First-principles data

Fe4Ho3Ge4 (Immm, orthorhombic) was studied in PBEsol, harmonic, where its lowest Γ-point optical phonon frequency (PBEsol, negative if imaginary) equals 30 1/cm, its highest zone-centre vibrational frequency in PBEsol neglecting LO–TO splitting equals 279 1/cm, its lowest cell-doubling zone-boundary phonon frequency from PBEsol (imaginary frequencies given as negative) equals 26 1/cm, its most negative phonon frequency (PBEsol, 0 if no imaginary modes) equals 0 1/cm, its ω_max (PBEsol phonons) equals 301 1/cm and its average phonon wavenumber in GGA-PBEsol equals 163 1/cm.
Within HSEsol, MoSnO4 (I41md, tetragonal) is found to have a theoretical electronic band gap of 0.42 eV.
ilmenite-type KSbO3 was studied in HSE06+D3, where its formation enthalpy equals -1.72 eV/atom.
Sc4BS3 (R-3m, rhombohedral) was studied in DFT-LDA, where its G equals 52 GPa and its elastic modulus equals 136 GPa.
Ca2FeMoO6 (P21/c) was studied in r2SCAN meta-GGA, where its G equals 84 GPa and its elastic modulus equals 216 GPa.
ZnBa2TeO6(110) (Fm-3m, cubic) was studied in r2SCAN meta-GGA, where its surface energy per unit area equals 1.07 J/m^2.
Within r2SCAN meta-GGA, CdIn10S16 (P-4m2) (no spin) is found to have a mass density of 4.63 g/cc and a cohesive energy per atom of 3.45 eV/atom.
NbTi2O6 (P42/mnm, tetragonal) was studied in r2SCAN meta-GGA, where its majority-minus-minority spin polarisation of the current equals 99 %, its ħω_p (minimum over directions) equals 2.52 eV, its highest Drude plasma frequency along any direction equals 2.81 eV, its electron mean free path–resistivity product λρ_0 equals 22.5 10⁻¹⁶ Ω m², its best-axis ρλ product equals 18.4 10⁻¹⁶ Ω m² and its (ρλ)_max (worst axis) equals 25.3 10⁻¹⁶ Ω m².
Within r2SCAN meta-GGA, Ni2Co (Immm, orthorhombic) is found to have a maximum local magnetic moment of 2.03 μ_B, a magnetisation μ0M of 1.20 T, an absolute value of the spin polarization at EF of 64 % and a min(E_non-FM) − EFM of 91 meV per magnetic atom.
Within r2SCAN meta-GGA, Al4Ta2C5 (R-3m, rhombohedral) is found to have a majority-minus-minority spin polarisation of the current of 0.00 %, a ħω_p (minimum over directions) of 0.99 eV, a highest Drude plasma frequency along any direction of 3.52 eV, an electron mean free path–resistivity product λρ_0 of 33.0 10⁻¹⁶ Ω m², a best-axis ρλ product of 23.3 10⁻¹⁶ Ω m² and a (ρλ)_max (worst axis) of 197.1 10⁻¹⁶ Ω m².
Within r2SCAN meta-GGA, K2DyCO7P (P21/m, monoclinic) is found to have a cell volume per atom of 16.6 Å³/atom.
CuLaBaSe3 (Pnma, orthorhombic) was studied in r2SCAN+rVV10, where its bulk modulus equals 46 GPa.
Within r2SCAN meta-GGA, MgAs2O6(10-11) (P-31m, trigonal) is found to have a surface energy per unit area of 1.05 J/m^2.
Within r2SCAN+rVV10, Nb7Sr6O21 (R-3, rhombohedral) is found to have an energy width ΔE of the transparent range above the lowest plasmon resonance of 2.57 eV, a photon-energy span of the hyperbolic band of 0.00 eV, a C* of 74, a L* value of 39, a CIELAB a* of 69 and a b* (yellowness/blueness) of 27.
Within r2SCANh, LaRbO2 (R-3m, rhombohedral) is found to have a theoretical electronic band gap of 4.65 eV.
BeSiAsP (I212121) (no spin) was studied in r2SCAN+rVV10, where its mass density equals 3.36 g/cc and its cohesive energy per atom equals 4.20 eV/atom.